Compound, Symmetry, System, Method, Result
Pb₂Zn₂SSe₃, R3m, in the Hg₂Zn₂SSe₃ lattice, MACE-MPA-0 (machine-learned potential), lowest q = 0 optical phonon frequency ν_opt (minus sign if imaginary) -42.47 1/cm
InAl4P3N2, R3m, -, PET-OMAD-S (machine-learned potential), average volume per atom 16.9 Å3/atom
LaAg₂Al₂, I4/mmm, -, r2SCAN+SOC, DOS near E_F (about ±0.2 eV) 0.558 states/eV per atom
YBiO2F2, P-4m2, -, r²SCAN, optical absorption threshold at 10 per micron 4.278 eV; reflectance at 589 nm 13.51 %; refractive index at 589 nm 2.162; optical extinction coefficient at a wavelength of 589 nm 0.000; refractive index at 193 nm 2.269; optical extinction coefficient at a wavelength of 193 nm 1.342